Computed values

Experimentally, unstrained SnSe (orthorhombic, Pnma) has a hole mass of 0.15 m_e (density-of-states). SG4 predicts that alpha-tin monoselenide (+2.25% shear strain between [100] and [001]) has a direction-averaged hole mass mh (harmonic mean) of 0.280 m_e.
AM05 predicts that triclinic InPbCsBr5Cl [No. 1] (at 3 GPa) has a direction-averaged hole mass mh (harmonic mean) of 1.294 m_e.
r2SCAN+rVV10 gives monoclinic C6H14O5 [No. 5] (at 1.5 GPa) a direction-averaged hole mass mh (harmonic mean) of 2.104 m_e.
AK13 gives SeOI2 [P21/m] (on the lattice of SOI2) a direction-averaged hole mass mh (harmonic mean) of 0.541 m_e.
PBEsol predicts that In4Ta2O11 [P-1] has a direction-averaged hole mass mh (harmonic mean) of 1.842 m_e.
PBEsol gives orthorhombic AgLuBaS2Te [No. 63] (remark: doubtful) a direction-averaged hole mass mh (harmonic mean) of 0.399 m_e.
rVV10 predicts that monoclinic C4O2S4 [No. 14] (at 1 GPa) has a direction-averaged hole mass mh (harmonic mean) of 2.518 m_e.
r²SCAN predicts that monoclinic CdAg2SiSe2Te2 [No. 6] (remark: doubtful) has a direction-averaged hole mass mh (harmonic mean) of 0.688 m_e.
EV93 predicts that orthorhombic Sn2SrTe3 [No. 71] has a direction-averaged hole mass mh (harmonic mean) of 0.123 m_e.
PBEsol predicts that Mg3P2O8 [Cmce] (-2% biaxial strain in the (001) plane) (remark: doubtful) has a direction-averaged hole mass mh (harmonic mean) of 2.335 m_e.
r2SCAN+D3(BJ) gives trigonal Al2Ca2Te5 [No. 164] a direction-averaged hole mass mh (harmonic mean) of 0.497 m_e.
PBEsol+D3(BJ) gives monoclinic Al2SeSCl2 [No. 6] a direction-averaged hole mass mh (harmonic mean) of 0.738 m_e, a Hill shear modulus of 15.76 GPa, an E_VRH of 40.14 GPa, a median energy of optical transitions of 7.050 eV and an isotropic Poisson ratio (VRH) of 0.274.
SCAN predicts that monoclinic Sr6AsP2At3 [No. 12] (+2% uniaxial strain along [100]) (remark: doubtful) has a direction-averaged hole mass mh (harmonic mean) of 0.809 m_e.
LDA predicts that KSbBr4 [C2/m] has a direction-averaged hole mass mh (harmonic mean) of 0.902 m_e.
r²SCAN gives monoclinic ordered HfSn0.5Si0.5O4 [No. 10] a direction-averaged hole mass mh (harmonic mean) of 1.880 m_e.
PBEsol gives O3-sodium cobalt oxide (+1% uniaxial strain along [1-100]) (remark: doubtful) a direction-averaged hole mass mh (harmonic mean) of 4.385 m_e.